First-principles data

bixbyite In2O3 (Ia-3), Zn on In's site next to Zn on In's site, charge -1, spin 1/2, on the In site with 6 O at a mean 2.18 Å and the In site with 6 O at a mean 2.19 Å, about C1 symmetry, nucleus: In with 6 O at 2.14 to 2.25 Å, 2.25 Å from the atom with the most spin by DD-PBE0 on HSE06 geometries (remark: this charge is never the stable one; the isotropic part lacks core polarization) → isotropic hyperfine coupling constant a_iso for ¹¹⁵In -183 MHz, ¹¹⁵In dipolar hyperfine coupling T (A∥ = A_iso + 2T) -3.76 MHz
Ga1 In1 O4 Zn1 (No. 10), rhenium replacing gallium, Ga and Zn ordered in rows, charge +2, spin 1, about Cs symmetry, nucleus: In with 6 O at 2.15 to 2.31 Å, 3.69 Å from the atom with the most spin by r2SCAN on HSE06 geometries (remark: the isotropic part lacks core polarization) → isotropic hyperfine coupling constant a_iso for ¹¹⁵In 34.6 MHz, ¹¹⁵In dipolar hyperfine coupling T (A∥ = A_iso + 2T) 2.06 MHz